DFT results

Formula; Space group; System; Method; Remark; Result
Ba3NF3; P21/m, no. 11; -; r2SCANh; -; volume per atom 22.7 A^3/atom
CaMg2AsP; P21/m, no. 11; -; DFT (r2SCAN); -; "ρ 2.89 g/cm3; decomposition energy ΔEd (compound minus competing phases) 3 meV per atom; cohesive energy per atom 3.50 eV per atom"
MgIn2Ti(BO3)4 (112) surface; P-1, no. 2; -; DFT (r2SCAN); -; surface energy per unit area 0.88 J/m²
Li3NdOSe2; P4/nmm, no. 129; -; r2SCAN+rVV10; 4f moments left out; total magnetic moment per atom 0.00 Bohr magnetons per atom
AuInTe2; I-42d, no. 122; -; r2SCAN+rVV10; -; formation energy per atom -0.25 eV per atom
HfGeTe (001) surface; P4/nmm, no. 129; -; DFT (r2SCAN); on (001), next to Hf and Te; "r2SCAN activation energy for H2 dissociation from the gas phase 1.94 eV; DFT-r2SCAN transition-state energy for bond cleavage in H2 1.94 eV"
MoAl3; Immm, no. 71; -; DFT (r2SCAN); -; formation energy per atom -0.31 eV per atom
RbMoSbO6; Ima2; -; DFT (r2SCAN); -; total magnetic moment per atom 0.00 Bohr magnetons per atom
Tl2Ga2Se3S; C2/c; -; DFT (r2SCAN); -; "shear modulus 10 GPa; Young's modulus E 26 GPa"
Sc14Se6S15; P21/m; -; r2SCAN+rVV10; -; formation energy per atom -2.10 eV per atom
Ir15O2; P-3; (0001) surface, slab: large; DFT (r2SCAN); -; "H adsorption energy (r2SCAN) -0.33 eV; ΔE_CH3* (r2SCAN) 0.82 eV; r2SCAN adsorption energy of H relative to that of CH3 -1.15 eV"
CaNdNi4P4 (103) surface; P4/mmm, no. 123; -; DFT (r2SCAN); -; "O adsorption energy (r2SCAN) -1.05 eV; C adsorption energy (r2SCAN) 3.59 eV; r2SCAN adsorption energy of C relative to that of O 4.64 eV"